DFT results

At the DFT-r2SCAN level, Mg₃Co₂Ge (111) (Fd3̄m, no. 227) (slab: large) shows an E_ads(Cl) from r2SCAN of -2.32 eV, an E_ads of OH (r2SCAN) of -1.97 eV and a r2SCAN adsorption energy of Cl relative to that of OH of -0.35 eV.

According to DFT-r2SCAN, the (010) surface of Mg3In4 (Cmmm) has an E_ads(Cl) from r2SCAN of -1.87 eV.